[HSE06] SrCu2 (No. 191): elastic Debye temperature θD = 229.6 K
[PBEsol] AgTaNb2W4 (No. 12): elastic Debye temperature θD = 323.3 K
[PBEsol] BaAgCuSi (R3m): elastic Debye temperature θD = 237.6 K
[HSEsol] ZrMoNiSi3 (No. 38): elastic Debye temperature θD = 495.7 K
[GFN1-xTB (tight binding)] ordered Ga0.4Al0.6P0.6As0.4 (No. 44): elastic Debye temperature θD = 374.2 K
[PET-MAD-S 1.6 (machine-learned potential)] InAlBAs3 (No. 8): elastic Debye temperature θD = 366.2 K
[PBEsol] Cu2HgSnSTe3 (No. 8): elastic Debye temperature θD = 195.0 K
[rev-vdW-DF2] ZnSiN2 (zinc silicon nitride) (No. 160): elastic Debye temperature θD = 662.5 K